21R-silicon carbide, +6.75% shear deformation between [11$\bar{2}$0] and [1$\bar{1}$00]
functional: PBEsol
calculated minimum direct band gap: 2.595 eV
experimental value: unstrained SiC (cubic, F-43m): smallest direct gap 6.0 eV (300 K)

In$_{5}$Ga$_{2}$P$_{4}$As$_{3}$ in R3m
functional: PET-OMat-S (machine-learned potential)
remark: without LO-TO splitting
highest optical phonon frequency at Γ: 317 cm^-1

Na$_{2}$LuAgI$_{6}$ in Fm$\bar{3}$m
functional: PBEsol
average volume per atom: 39.7 Å3/atom

Zn$_{4}$S$_{3}$Se in P3m1, at 1.5 gigapascals
functional: PBEsol
average volume per atom: 19.6 Å3/atom

PtCu$_{6}$ in R$\bar{3}$m
functional: GFN1-xTB (tight binding)
average volume per atom: 14.5 Å3/atom

In2AlSb3 in P3m1, +2% uniaxial strain along [11-20]
functional: PBE0
calculated electronic band gap: 1.62 eV

Al2GaInSb4 in Pmm2, no. 25, at 1 GPa
functional: PBE
remark: doubtful
average electron effective mass: 0.03 m_e

BaPbHf$_{2}$O$_{6}$ in Pmm2
functional: PBE
calculated minimum direct band gap: 3.747 eV